DFT results

Task: estimate the r²SCAN result for Ga2S3 (space group P6122).
Answer: energy above hull 29 meV/atom, cohesive energy 3.69 eV/atom and density 3.56 g/cm³
As measured, Ga2S3 (Cc) has a cohesive energy of 3.92 eV per atom (heats of formation). As measured, Ga2S3 (monoclinic, wurtzite superstructure, Cc) has a density of 3.77 g/cm³.

Task: estimate the r²SCAN result for monoclinic Sr2CeTcO6 (space group P2_1/c, No. 14).
Answer: energy above hull 34 meV/atom, cohesive energy 6.00 eV/atom and density 5.95 g/cm³

Task: estimate the r²SCAN result for tetragonal Ca2Ag7Zn (space group P-4m2, No. 115).
Answer: nearest neighbours (Ag–Ag) 2.70 Å, nearest neighbours (Ag–Zn) 2.73 Å and nearest neighbours (Ca–Ag) 3.17 Å

Task: estimate the r²SCAN result for orthorhombic ScBeB4 (space group Pbam, No. 55).
Answer: mean Bader charge (Sc) 1.68 e, mean Bader charge (Be) 1.63 e and mean Bader charge (B) -0.83 e

Task: estimate the r²SCAN result for tetragonal Mn2NiPt9 (space group P4/mmm, No. 123).
Answer: nearest neighbours (Ni–Pt) 2.73 Å, nearest neighbours (Pt–Pt) 2.73 Å and nearest neighbours (Mn–Pt) 2.75 Å

Task: estimate the r²SCAN result for monoclinic PbRuF5 (space group C2/c, No. 15).
Answer: distance to the next valence band of its spin 0.24 eV

Task: estimate the r²SCAN result for orthorhombic Na2AlF5 (space group Cmcm, No. 63).
Answer: electron density of states mass 0.62 m_e, effective density of conduction states at 300 K 1.2e+19 per cm³, distance to the next conduction band 1.15 eV, hole mass 12 m_e, hole density of states mass 13 m_e and effective density of valence states at 300 K 1.1e+21 per cm³

Q: What does r²SCAN give for tetragonal SrPdPtSn2 (space group P4/nmm, No. 129)?
A: The nearest neighbours (Pd–Sn) is 2.66 Å, the nearest neighbours (Pt–Sn) is 2.67 Å and the nearest neighbours (Sr–Pt) is 3.51 Å.